DFT results

AgCuNiSn in P2₁/m, (010) facet, 8.6 Å film by HSE06 → DOS near E_F (about ±0.2 eV) 0.305 states/eV per atom
LiYI4 in P2/m, sheet, 1 layer by LDA → electron affinity 4.35 eV